crystal & symmetry & theory & result & measured \\
\hline
tetragonal TlTaN$_2$Br$_6$ & I$\bar{4}$m2 & r2SCAN+rVV10 & calculated density 5.25 g/cc; energy of cohesion 3.75 eV/atom & - \\
BaVS3 & Cmc21 & r2SCAN+rVV10 & calculated density 4.22 g/cc; E$_{compound}$ − E$_{competing}$ phases 3 meV per atom; energy of cohesion 4.96 eV/atom & BaVS3 (hexagonal, P63/mmc): density 4.28 g/cm³ (X-ray diffraction) \\
KNaTiO3 & C2/c & r2SCAN & calculated density 3.07 g/cc; E$_{compound}$ − E$_{competing}$ phases -21 meV per atom; energy of cohesion 5.20 eV/atom & - \\
monoclinic Fe$_4$O$_4$(P$_2$O$_7$) & C2 & PBE & calculated density 2.60 g/cc; E$_{compound}$ − E$_{competing}$ phases 52 meV per atom; energy of cohesion 5.21 eV/atom & - \\
monoclinic ScAl$_2$SbTe$_6$ & Pm & r2SCAN+D3 & calculated density 5.10 g/cc & - \\
tetragonal CuAlSnS$_4$ & I$\bar{4}$ & r2SCAN & calculated density 3.68 g/cc; E$_{compound}$ − E$_{competing}$ phases 35 meV per atom; energy of cohesion 3.96 eV/atom & CuAlSnS4 (α, cubic): density 4.08 g/cm³ (direct density measurement) \\
gamma-manganese dioxide & C2/m & r2SCAN+U & calculated density 4.97 g/cc & MnO2 (pyrolusite, P42/mnm): density 5.026 g/cm³ (given as specific gravity) \\
hexagonal Pd$_2$GaSi & P6$_3$/mmc & r2SCAN & calculated density 8.44 g/cc; E$_{compound}$ − E$_{competing}$ phases 146 meV per atom; energy of cohesion 4.36 eV/atom; density of states at the Fermi level 0.26 per eV per atom & - \\
Bi$_2$Ir & Pbcn, #60 & r2SCAN & calculated density 13.07 g/cc; E$_{compound}$ − E$_{competing}$ phases 68 meV per atom; energy of cohesion 3.89 eV/atom; density of states at the Fermi level 0.49 per eV per atom & - \\
PrPt3Be & P4mm & PBE & calculated density 13.87 g/cc; E$_{compound}$ − E$_{competing}$ phases 31 meV per atom; density of states at the Fermi level 0.39 per eV per atom & - \\
Ta8CoTe & C2/m & r2SCAN+rVV10 & calculated density 14.48 g/cc; E$_{compound}$ − E$_{competing}$ phases 177 meV per atom; energy of cohesion 7.38 eV/atom; density of states at the Fermi level 0.89 per eV per atom & - \\
orthorhombic PtIrO$_4$ & Cmmm & r2SCAN & calculated density 11.56 g/cc; energy of cohesion 4.79 eV/atom; density of states at the Fermi level 0.33 per eV per atom & - \\
tetragonal Cs$_3$TlF$_4$ & I4/mmm & r2SCAN & calculated density 5.97 g/cc; E$_{compound}$ − E$_{competing}$ phases 100 meV per atom; energy of cohesion 3.47 eV/atom & - \\
tetragonal tin & I4/mmm & r2SCAN & calculated density 5.26 g/cc; energy of cohesion 3.18 eV/atom; density of states at the Fermi level 0.025 per eV per atom & Sn (I41/amd): cohesive energy 3.14 eV per atom (0 K); Sn (white (β), I41/amd): density 7.28 g/cm³ (298 K) \\
monoclinic PtAuSe$_3$ & P2/m & r2SCAN+rVV10 & calculated density 8.59 g/cc; E$_{compound}$ − E$_{competing}$ phases 34 meV per atom; energy of cohesion 3.88 eV/atom; density of states at the Fermi level 0.02 per eV per atom & - \\
rhombohedral TiSiF$_6$ & R$\bar{3}$ & r2SCAN+U & calculated density 3.27 g/cc; E$_{compound}$ − E$_{competing}$ phases 26 meV per atom & - \\
RbAg2VSe4 & I-42m & r2SCAN+rVV10 & calculated density 5.22 g/cc; E$_{compound}$ − E$_{competing}$ phases 70 meV per atom; energy of cohesion 3.50 eV/atom; density of states at the Fermi level 0.02 per eV per atom & - \\
orthorhombic VIr$_2$ & Immm & PBE & calculated density 17.09 g/cc; E$_{compound}$ − E$_{competing}$ phases 149 meV per atom; energy of cohesion 7.05 eV/atom; density of states at the Fermi level 0.96 per eV per atom & - \\
hexagonal UCuSn & P6$_3$mc & r2SCAN & calculated density 10.28 g/cc; E$_{compound}$ − E$_{competing}$ phases -16 meV per atom; energy of cohesion 4.43 eV/atom; density of states at the Fermi level 0.25 per eV per atom & - \\
monoclinic Na$_5$InS$_4$ & C2 & r2SCAN & calculated density 2.39 g/cc; energy of cohesion 3.15 eV/atom & - \\
hexagonal Zr$_6$RePd$_2$ & P$\bar{6}$2m & PBEsol & calculated density 8.90 g/cc; density of states at the Fermi level 1.11 per eV per atom & - \\
monoclinic FeBe$_2$Si$_2$ & C2/m & r2SCAN & calculated density 3.99 g/cc; E$_{compound}$ − E$_{competing}$ phases 375 meV per atom; energy of cohesion 4.13 eV/atom; density of states at the Fermi level 0.40 per eV per atom & - \\
NaCl-type lanthanum monoselenide & - & r2SCAN & calculated density 6.36 g/cc; E$_{compound}$ − E$_{competing}$ phases -240 meV per atom; energy of cohesion 5.49 eV/atom; density of states at the Fermi level 0.64 per eV per atom & cohesive energy 1062 kJ/mol (extrapolated to 0 K from high temperature, Knudsen effusion mass spectrometry) \\
triclinic LiOH·3H$_2$O & P1 & r2SCAN+D4 & calculated density 1.60 g/cc; E$_{compound}$ − E$_{competing}$ phases 40 meV per atom & - \\
tetragonal potassium tetraiodopalladate & P4/mmm & r2SCAN+rVV10 & calculated density 4.05 g/cc; E$_{compound}$ − E$_{competing}$ phases 34 meV per atom; energy of cohesion 2.78 eV/atom & - \\
ilmenite-type NiMnO3 & R-3 & r2SCAN+U & calculated density 5.67 g/cc & - \\
trigonal Mg$_2$BC$_2$N$_2$(CN) & P3m1 & r2SCAN+rVV10 & calculated density 1.80 g/cc; E$_{compound}$ − E$_{competing}$ phases 734 meV per atom; energy of cohesion 5.29 eV/atom & - \\
cubic perovskite caesium cadmium chloride & - & r2SCAN & calculated density 4.02 g/cc; E$_{compound}$ − E$_{competing}$ phases -20 meV per atom; energy of cohesion 2.92 eV/atom & CsCdCl3 (P63/mmc): density 3.96 g/cm³ (single crystal, measured density) \\
NaTl-type LiCd & Fd-3m & r2SCAN & calculated density 5.34 g/cc; energy of cohesion 1.59 eV/atom; density of states at the Fermi level 0.31 per eV per atom & - \\
rhombohedral ScFe$_2$Co & R$\bar{3}$m & r2SCAN & calculated density 6.38 g/cc; E$_{compound}$ − E$_{competing}$ phases 70 meV per atom; energy of cohesion 4.69 eV/atom; density of states at the Fermi level 0.40 per eV per atom & - \\
NaV2F6 & P312 & r2SCAN+U & calculated density 3.71 g/cc; E$_{compound}$ − E$_{competing}$ phases 30 meV per atom & - \\
OsSbSe & P21/c & r2SCAN & calculated density 10.74 g/cc; E$_{compound}$ − E$_{competing}$ phases -71 meV per atom; energy of cohesion 4.64 eV/atom & density 10.89 g/cm³ (arsenopyrite type, 298 K, X-ray density) \\